When the reaction O-H* + Si2Cl6 + NH3 → O-Si(SiCl3)Cl2* + NH3·HCl (first ligand exchange; SiCl3 = trichlorosilyl) on α-cristobalite SiO2(101) surface with 4.9 single silanol groups/nm² (in-plane supercell area of 1.63 nm²) is calculated with r2SCAN+rVV10 (remark: this method missed its lab check on barriers; the saddle covers only part of the step), the energy barrier relative to the adsorbed reactants is 0.37 eV and the transition state energy ETS referenced to the non-interacting reactants is -1.05 eV.
When a substitutional Sb impurity at the Hf site in HfZrO4 [Pc] (net spin moment: 1 μB for charge -2, 0 μB for charge -3, metastable defect configuration for charge -2) is calculated with r²SCAN (remark: one charge is never the lowest (negative U); the same atoms are lower as another defect; such energies were too low in their lab check), the vertical electron photoionization energy of the defect in charge state -3 is 1.68 eV.
We ran HSE06 ΔSCF on r2SCAN+rVV10 geometries on a C atom (bonded to 2 O and C, and to O of the surface) of intact adsorbed acetic acid on clean α-Al2O3(1-102) (at a coverage of 0.82/nm²) (remark: not checked against measurements; at best metastable, as a reacted form is lower) and found that its C 1s core-level shift (CLS) from the line of C with bonds to 2 O and to C in gas-phase AcOH is -0.34 eV.
When a substitutional Ba impurity at the Hf site complexed with a substitutional Ba impurity at the Hf site in monoclinic HfO2 [P2_1/c] (charge 0, on the O site with 3 Hf at 2.04 to 2.14 Å, atom: Hf with 8 O at 2.03 to 2.64 Å, 2.6 Å from the defect) is calculated with PBEsol ΔSCF on r2SCAN geometries (remark: such values missed their lab check, which had only other elements; the frozen core may make Hf's shifts 10 to 20% too large), the Hf 4f core-level binding energy shift from the defect-free crystal is -0.08 eV.